Co2NiAlC [P4/mmm] / DFT-r2SCAN / net magnetization: 0.00 Bohr magnetons per atom
YbTcIrSi₂ [I-4m2] / DFT-r2SCAN / net magnetization: 0.00 Bohr magnetons per atom
Sr6Si2ON [Fm-3m] / r2SCAN+rVV10 / net magnetization: 0.00 Bohr magnetons per atom
Zr₈Fe₂Ni [C2/m] / DFT-r2SCAN / net magnetization: 0.00 Bohr magnetons per atom
Cr₂CoC [Pnma] / DFT-r2SCAN / net magnetization: 0.00 Bohr magnetons per atom
KCuAsO₄ [I-4] / r2SCAN+U / net magnetization: 0.14 Bohr magnetons per atom
AgAuF₅ [C2/c] / r2SCAN+rVV10 / net magnetization: 0.00 Bohr magnetons per atom
Be₂CoF₆ [C2/c] / r2SCAN+U / net magnetization: 0.00 Bohr magnetons per atom
Na₃Cr₂MoO₆ [C2/m] / r2SCAN+U / net magnetization: 0.25 Bohr magnetons per atom
Sr₂CaCu₃O₆ [P4/mmm] / r2SCAN+U / net magnetization: 0.00 Bohr magnetons per atom
VCrMnGe [F-43m] / DFT-r2SCAN / net magnetization: 0.50 Bohr magnetons per atom
AgCuSbS₄ [Imma] / DFT-r2SCAN / net magnetization: 0.00 Bohr magnetons per atom